Calculated properties

Crystal & Symmetry & Theory & Result \\
\hline
Mg$_3$RuRh$_2$Sn$_3$ & P$\bar{6}$2m & r²SCAN & absolute value of eQV_zz/h at the ruthenium nucleus 104 MHz; highest Ru NQR frequency 31.1 MHz; main component V$_{zz}$ of the EFG tensor at Rh 3.01 ×10²¹ V/m²; electric field gradient asymmetry η at the rhodium nucleus 0.00; main component V$_{zz}$ of the EFG tensor at Sn 13.7 ×10²¹ V/m²; electric field gradient asymmetry η at the tin nucleus 0.89 \\
lanthanum yttrium sulfide & P2$_1$/m & r2SCAN shifted to the HSE06 gap & zero-frequency electronic refractive index 2.55; ε$_{inf}$ 6.48; refractive index at 589 nm 2.74; static electronic birefringence 0.016; birefringence value (Δn) at λ = 589 nm 0.026; direct optical absorption onset E$_{onset}$ at 1 μm⁻¹ 2.46 eV \\
KMn(HSO$_4$)(SO$_4$)·2H$_2$O & P1 & r2SCAN+U & electron effective mass for density of states calculations 0.33 m_e; conduction-band effective DOS at 300 K 4.8e+18 cm^-3; CB1–CB2 separation within the CBM spin channel 2.22 eV; separation between the spin-up and spin-down conduction band minima 0.23 eV; effective mass of a hole (m*$_h$) 14 m_e; m$_h$* (DOS) 9.6 m_e \\
Ti$_2$CuZn$_5$ & I4/mmm & r²SCAN & optical absorption per unit volume of a small spherical particle in water between 400 and 700 nm 14 μm²/μm³; optical absorption per unit volume of a small spherical particle in water between 700 and 1350 nm 6.9 μm²/μm³ \\